First-principles data

At the r²SCAN with spin-orbit coupling level, lead telluride (P-6m2, #187) shows a band gap by r2SCAN with spin-orbit coupling of 0.16 eV and a topological band gap by r2SCAN of 0.00 eV.

According to PBEsol, harmonic, NeCs2PdI6 (Fm-3m, #225) (element: Cs) has a frequency of the lowest optical phonon at the zone's centre by PBEsol (negative if imaginary) of 16 cm⁻¹, a highest phonon at Γ without the LO shift by PBEsol of 214 cm⁻¹, a lowest phonon among the waves that double the cell (negative if imaginary) by PBEsol of 15 cm⁻¹, a most imaginary phonon (negative, or 0 if there is none) by PBEsol of 0 cm⁻¹, a top of the phonon spectrum by PBEsol of 215 cm⁻¹ and a mean phonon frequency by PBEsol of 77 cm⁻¹.

According to DFT (r2SCAN), PbPtF8 (P1) has a calculated least direct gap of 1.66 eV.

At the DFT (r2SCAN) level, Th3V2N6 (I4/mmm, #139) shows a net magnetic moment of 0.00 μB per atom.

According to DFT (r2SCAN), CaLuO(BO3) (P21/m, #11) has a net magnetic moment of 0.00 μB per atom.

According to DFT-PBEsol, BaCaPt (Pnma, #62) has a formation energy of -0.65 eV per atom.

According to DFT (r2SCAN), Ba3Sc2O5Te (P4/mmm, #123) has a holes' distance to the next band at their edge of 0.00 eV.

According to r²SCAN+rVV10, Pb2SnF6 (P2/c, #13) has a lowest optical vibration at Γ of 26 cm⁻¹, a highest vibration at Γ, with the longitudinal shift of 442 cm⁻¹ and a least principal static permittivity of 15.66.

At the a calculation of effective masses (r²SCAN on HSE06+D3's structure, without spin-orbit coupling) level, GaGeS (R-3m, #166) (remark: or more) shows a hole mass in the heaviest direction of 50 mₑ.

At the an independent-particle absorption spectrum (r²SCAN+rVV10, shifted to G0W0's gap) level, NaSnTeI (Pmm2, #25) (gap: G0W0, wavelength: 1064, thickness: 500) shows a calculated height of the onset of absorption above the band gap of 0.01 eV, an absorption coefficient at 1064 nm of 15.10 per μm, a refractive index at 1064 nm of 5.12 and a birefringence at 1064 nm of 2.535.

According to DFT (r2SCAN), Zn2(SO4)S (C2/m, #12) has a volume of 15.2 Å³ per atom.

According to DFT (r2SCAN), Na3TlF6 (P21/c, #14) (remark: without LO-TO splitting) has a highest zone-center phonon frequency of 463 cm⁻¹.